{"compound": "tetragonal ordered Hf0.5Zr0.5O2", "space_group": "No. 115", "method": "DFT (PBE)", "ΔEf [eV per atom]": -3.43}
{"compound": "rhombohedral YFeO3", "space_group": "No. 161", "method": "revPBE", "remark": "doubtful: it includes the strain energy of another functional's geometry", "ΔEf [eV per atom]": -2.38}
{"compound": "cubic perovskite YAlO3", "space_group": "Pm-3m", "method": "r2SCAN meta-GGA", "remark": "doubtful: it includes the strain energy of another functional's geometry", "ΔEf [eV per atom]": -3.50, "experiment": "YAlO3 (perovskite, Pnma): formation enthalpy -1813.4 kJ/mol (298 K)"}
{"compound": "HgSiN2", "space_group": "P-6m2", "method": "LAK", "remark": "doubtful: it includes the strain energy of another functional's geometry", "ΔEf [eV per atom]": 1.46}
{"compound": "ZrSnS3Se", "space_group": "P3m1", "method": "PBE+D3(BJ)", "ΔEf [eV per atom]": -0.81}
{"compound": "cubic CsLiMoS4", "space_group": "No. 216", "method": "DFT (PBEsol)", "ΔEf [eV per atom]": -0.77}
{"compound": "tetragonal ordered HgCaAs0.5Sb0.5", "space_group": "No. 99", "method": "DFT (PBE)", "ΔEf [eV per atom]": -0.55}
{"compound": "monoclinic ordered Si0.5Ge0.5", "space_group": "No. 8", "method": "r2SCAN meta-GGA", "remark": "doubtful: it includes the strain energy of another functional's geometry", "ΔEf [eV per atom]": 0.02}
{"compound": "CuPt-ordered In0.5Al0.5P", "method": "r2SCAN meta-GGA", "remark": "doubtful: it includes the strain energy of another functional's geometry", "ΔEf [eV per atom]": -0.54}
{"compound": "wurtzite BP", "method": "r2SCAN meta-GGA", "remark": "doubtful: it includes the strain energy of another functional's geometry", "ΔEf [eV per atom]": -0.47, "experiment": "BP (phase not stated): formation enthalpy -27.6 kcal/mol (298 K, crystalline, fluorine bomb calorimetry)"}
{"compound": "Rh11Co4Zn", "space_group": "P2/m", "method": "DFT (PBE)", "ΔEf [eV per atom]": 0.40}
{"compound": "HfTiSe4", "space_group": "Pc", "method": "DFT (PBEsol)", "ΔEf [eV per atom]": -1.05}
{"compound": "trigonal HfSi5C6", "space_group": "No. 156", "method": "PET-OMAD-S+D3(BJ) (machine-learned potential)", "ΔEf [eV per atom]": -0.18}
{"compound": "Cd2SSe", "space_group": "P4/mmm", "method": "DFT (PBE)", "ΔEf [eV per atom]": -0.47}
{"compound": "ZnSe", "space_group": "P63/mmc", "method": "r²SCAN+rVV10", "remark": "doubtful: it includes the strain energy of another functional's geometry", "ΔEf [eV per atom]": -0.52, "experiment": "ZnSe (F-43m): formation enthalpy -159.1 kJ/mol (298 K)"}
{"compound": "hexagonal LuPbAsI2", "space_group": "No. 187", "method": "r²SCAN+rVV10", "ΔEf [eV per atom]": -0.68}
{"compound": "Na3Mn2FeO6", "space_group": "P-1", "method": "PBE+U", "ΔEf [eV per atom]": -1.94}
{"compound": "Zr5CN4", "space_group": "R-3m", "method": "DFT (PBEsol)", "ΔEf [eV per atom]": -1.97}
{"compound": "tetragonal Hg3Se2", "space_group": "No. 113", "method": "PET-MAD-S 1.6 (machine-learned potential)", "ΔEf [eV per atom]": -0.05}
{"compound": "WReSSe3", "system": "freestanding sheet", "method": "DFT (PBEsol)", "ΔEf [eV per atom]": -0.43}
{"compound": "trigonal ordered Hf0.6Ti0.4Te2", "space_group": "No. 164", "method": "DFT (PBE)", "remark": "doubtful: it includes the strain energy of another functional's geometry", "ΔEf [eV per atom]": -0.78}
{"compound": "rhombohedral Ta2CSi", "space_group": "No. 166", "method": "r2SCAN meta-GGA", "ΔEf [eV per atom]": -0.38}
{"compound": "Ag2Pb3", "space_group": "P-3m1", "method": "PET-OMat-S (machine-learned potential)", "ΔEf [eV per atom]": 0.09}
{"compound": "tetragonal NbWCr2N2", "space_group": "No. 129", "system": "P4/nmm-ordered, unlike-pair fraction 0%", "method": "DFT (PBE)", "ΔEf [eV per atom]": -0.45}
{"compound": "trigonal RuNb4VN6", "space_group": "No. 156", "method": "DFT (PBEsol)", "ΔEf [eV per atom]": -0.90}
{"compound": "tetragonal BaNi2GeSn", "space_group": "No. 107", "method": "PET-OMat-S (machine-learned potential)", "ΔEf [eV per atom]": -0.40}
{"compound": "tetragonal KScTi2O6", "space_group": "No. 123", "method": "DFT (PBEsol)", "ΔEf [eV per atom]": -2.86}
{"compound": "hexagonal ordered AlIn0.5Ga0.5O3", "space_group": "No. 187", "method": "MACE-MPA-0 (machine-learned potential)", "ΔEf [eV per atom]": -2.15}
{"compound": "orthorhombic Ta5TiC3N3", "space_group": "No. 44", "method": "PET-OMat-S (machine-learned potential)", "ΔEf [eV per atom]": -0.76}
{"compound": "tetragonal ordered Hf0.5Zr0.5Si0.5Ge0.5O4", "space_group": "No. 119", "method": "SevenNet-0 (machine-learned potential)", "ΔEf [eV per atom]": -2.87}
{"compound": "rhombohedral Na2Nb2O3Se3", "space_group": "No. 146", "method": "DFT (PBE)", "ΔEf [eV per atom]": -1.42}
{"compound": "Pb2HfZrO6", "space_group": "I4/m", "method": "DFT (PBEsol)", "ΔEf [eV per atom]": -2.61}